First-principles data

YAl3N4 in Cm, Mn on Y's site, an ordered alloy / r2SCAN / r_min(Mn–N), charge state q = -1 2.02 Å / Mn dopant offset from the lattice site at q = -1 0.06 Å
h-BN in P63/mmc, interstitial Mn / DD-RSH-CAM / r_min(Mn–N), charge state q = +2 2.30 Å / r_min(Mn–B), charge state q = +1 2.30 Å / r_min(Mn–B), charge state q = 0 2.28 Å / r_min(Mn–N), charge state q = -1 2.02 Å
beta-N₄Si₃, point defect Mn_Si / r2SCAN / r_min(Mn–N), charge state q = -2 1.97 Å / Mn dopant offset from the lattice site at q = -2 0.08 Å
GaN, point defect Mn_Ga / DD-RSH-CAM / r_min(Mn–N), charge state q = +2 1.88 Å / Mn dopant offset from the lattice site at q = +2 0.02 Å / r_min(Mn–N), charge state q = +1 1.93 Å / Mn dopant offset from the lattice site at q = +1 0.04 Å / r_min(Mn–N), charge state q = 0 1.93 Å / Mn dopant offset from the lattice site at q = 0 0.04 Å